{"compound": "ordered Rb0.5Li0.5F", "space_group": "I-42d", "method": "r²SCAN", "calculated minimum direct band gap [eV]": 7.25}
{"compound": "CsSb2F7", "space_group": "Fmm2", "method": "r²SCAN", "calculated minimum direct band gap [eV]": 4.12}
{"compound": "CsZnSb", "space_group": "P63/mmc", "method": "r²SCAN+rVV10", "calculated minimum direct band gap [eV]": 0.89}
{"compound": "indium(III) sulfide", "space_group": "Cm", "method": "HSE06", "calculated minimum direct band gap [eV]": 1.89, "crystal density [g/cm³]": 3.48, "decomposition energy (negative if stable) [meV per atom]": 19, "measured": "In2S3 (I41/amd): density = 4.63 g/cm³; In2S3 (β, I41/amd): smallest direct gap = 2.0 eV (300 K, optical)"}
{"compound": "LiMnAs", "space_group": "P4/nmm", "method": "HSE06", "calculated minimum direct band gap [eV]": 1.94}
{"compound": "CsLuMo2O8", "space_group": "P-3m1", "method": "HSE06", "calculated minimum direct band gap [eV]": 5.58}
{"compound": "Cs2RbSbO3", "space_group": "P21", "method": "r²SCAN", "calculated minimum direct band gap [eV]": 3.58}
{"compound": "BaCaNCl", "space_group": "R3m", "method": "HSE06", "calculated minimum direct band gap [eV]": 2.73}
{"compound": "TlGe3AsSe5", "space_group": "P1", "method": "HSE06", "calculated minimum direct band gap [eV]": 1.70}
{"compound": "ScInS2", "space_group": "R-3m", "method": "r²SCAN", "calculated minimum direct band gap [eV]": 1.53}
{"compound": "AcBr2F", "space_group": "P63/mmc", "method": "r²SCAN+rVV10", "calculated minimum direct band gap [eV]": 4.74}
{"compound": "SnICl", "space_group": "P21/c", "method": "HSE06+D3", "calculated minimum direct band gap [eV]": 3.39, "crystal density [g/cm³]": 5.18}